Simulation summary

- hydrogen adatom on CN-precovered ruthenium (0001) (2.5 × 10¹⁴ CN per cm²), simulation cell of 1.59 nm² in the surface plane: r2SCAN+rVV10//rev-vdW-DF2 (remark: the same calculation in rev-vdW-DF2 missed its lab check on clean surfaces) formation energy E_f with respect to gaseous H2 -0.68 eV
- reaction Al(MeCp)* → Al* + (MeCp)* on Al/Sc-terminated Al3Sc(111): rev-vdW-DF2 (remark: DFT didn't follow the whole path) Al-C separation at the saddle point for the dissociating bond 2.29 Å, modulus of the imaginary harmonic frequency of the transition structure on a rigid slab 69 1/cm, ZPE(TS) − ZPE(reactant state) -0.04 eV
- the gas-phase oxidative addition RhCl3 + SiH4 → RhH(SiH3)Cl3: CCSD(T)//ωB97X-D3(BJ) (remark: the same calculation in ωB97M-V missed its lab check on activation energies; a ground state's spin is unsure; its basis overbinds saddles with such heavy atoms, so the barrier is probably too low) enthalpy of the singlet transition state for step 2 of 2 relative to the separated reactants at 298 K -63.8 kJ mol⁻¹
- NiPTa (Pnma), DFT-r2SCAN optimised structure, b0 < a0 < c0: r²SCAN a-axis ρ₀λ figure of merit in the constant-mean-free-path approximation 42.1 ×10⁻¹⁶ Ω m², b-axis ρ₀λ figure of merit in the constant-mean-free-path approximation 43.7 ×10⁻¹⁶ Ω m², product of bulk resistivity and electron mean free path for current along c, with constant mean free path 41.7 ×10⁻¹⁶ Ω m², ρ0λ from the directionally averaged conductivity in the constant-mean-free-path approximation 42.5 ×10⁻¹⁶ Ω m²
- V_O at the 180° (010) DW in polar o-phase HfO2 (Pca2_1), tetragonal mode preserved across the wall, polar layers in registry, charge state +1, defect at (0.25, 0.75, 0.25) in the nonpolar parent cell, 3-fold coordinated O site, one defect per 53 Å² of wall: r2SCAN on r2SCAN+rVV10 geometries (remark: not checked against measurements; uncorrected for its images' field, which can attract the wall) absolute value of the defect energy difference between the two domains 0.007 eV
- polar orthorhombic (Pca21) HfO2 with La on 6.25% of the cation sites and compensating vacancies on 1.56% of the O sites, (111) film at -3% biaxial strain, one quasi-random Hf30La2O63 cell, single domain, axis 1 the long one and 3 along the polarization as counted from fluorite: r²SCAN (remark: not checked against measurements) stiffness matrix element C44 87 GPa, stiffness matrix element C55 77 GPa, stiffness matrix element C66 114 GPa
- aqueous [Hf(C2H3O2)(OH)(H2O)4]²⁺ ion, pentagonal bipyramidal, singlet, ligand bound by 2 carboxyl O; ligand, in any protonation state: acetate: B3LYP-D4/C-PCM with no outer waters distance from the most positive H to its bonded O atom 0.973 Å, ZPVE 420.0 kJ mol⁻¹, coordination number of hafnium 7
- HfCl4 adsorbed on hydroxylated monoclinic ZrO2(-111), with 4.5 bridging OH per nm², coverage 0.75 per nm², intact: rev-vdW-DF2//r2SCAN+rVV10 (remark: not checked against measurements; a bond of the surface opens) Ead (negative values indicate attraction to the surface) -2.94 eV
- amorphous hydrogenated silicon with 10 at.% hydrogen content (simulated as H12Si108), reaction Si-Si + HF → Si-F + H-Si of one molecule with one Si-Si bond, for a typical Si–Si bond of 2.36 Å, with 4 Si neighbors on the attacked atom and 4 on the leaving atom, whose other bonds make angles of 88°, 102° and 111° with this bond: r2SCAN on r2SCAN+rVV10 geometries (remark: barely checked against measurements; a learned potential made the glass; probably about 0.2 eV too low, to judge by coupled cluster on molecules; the highest of 2 saddles) reaction barrier measured from the molecule's most stable state beside the bond 1.01 eV
- the reaction Co(CH3C(O)CHC(CH2)O)(acac)2* → Co(acac)2* + CH3C(O)CHC(CH2)O* on Co/Si-terminated CoSi(100), acac: acetylacetonate: r2SCAN+rVV10//rev-vdW-DF2 (remark: the same calculation in rev-vdW-DF2 missed its lab check; the energy of spin polarization is rev-vdW-DF2's; may be too high, as its change with spin is borrowed; the barrier may be too low, as DFT didn't follow the whole path; the barrier may be far too high, as the path may not begin at the reactant's lowest pose; the slab's lower magnetic state isn't used) intrinsic activation energy of the surface step, from the adsorbed reactant 1.07 eV
- ion-pair process e⁻ + MoBr(CO) → [MoBr]⁻ + [CO]⁺ + e⁻ (gas phase): ωB97M-V//ωB97X-D3(BJ) (remark: not checked against measurements) reaction threshold energy from thermochemistry at 0 K 14.28 eV
- amorphous mixed oxide of indium, gallium and zinc in the atomic proportions 4:2:3, O atom (bonded to 2 In and 1 Zn at 1.89 to 2.05 Å) (the higher in coupling of 2 such), pristine, quenched model 3: r²SCAN (remark: such values missed their lab check; a learned potential made the glass) C_Q (e²qQ/h) of ¹⁷O 5.65 MHz, electric-field-gradient (EFG) asymmetry η 0.79